Computed values

r²SCAN gives a single Si adatom on the mixed Si–W-terminated C11b WSi2(110) surface (non-reconstructed surface) (remark: not checked against measurements; this ideal face wouldn't be stable in equilibrium) a Vineyard attempt frequency (along [-110]) of 15 THz and a magnitude of the saddle's imaginary frequency (along [-110]) of 3.9 THz.